DFT results

| Compound | Space group | Theory | Remark | Enthalpy of formation [eV per atom] |
|---|---|---|---|---|
| LaTe₂ (lanthanum ditelluride) | C2/m | DFT (LDA) | - | -1.3 |
| Ga₂AgNi₂ | P3̄m1 | RPA@PBEsol | doubtful: it includes the strain energy of another functional's geometry | -0.1 |
| SnRhCoMn | Pmmm | MACE-MPA-0 (machine-learned potential) | - | -0.2 |
| TiZr₂S₃H₃I₃ | Cm | optPBE-vdW | - | -1.1 |
| Ag2Cu3 | C2/m | DFT-PBEsol | - | 0.1 |
| Ga₂ZnPd₄Sc | P4/mmm | OFR2 | - | -0.7 |
| InVHf₂ | P4/mmm | DFT-r2SCAN | - | -0.1 |
| Mg4Zn2S3Se3 | P3m1 | DFT-PBEsol | - | -1.1 |